DFT results

At the r2SCAN+rVV10 level, an orthorhombic (Pca2_1) Hf₀.₅Zr₀.₅O₂(001) ferroelectric capacitor with Ti-terminated TiN(111) electrodes at zero bias (8 cation planes thick, ordered alloy, rock-salt TiN strained to fit the film, abrupt single-domain model, polarization counted from cubic fluorite, with Ti in place of all the outermost cations at its top interface, polarized toward the top interface, planes counted from the interface that the polarization points away from) (remark: not checked against measurements; the film became distorted at an interface) shows a DOS(EF) of cation plane 7 of 0.14 per eV per cation and a DOS(EF) of cation plane 8 of 0.96 per eV per cation.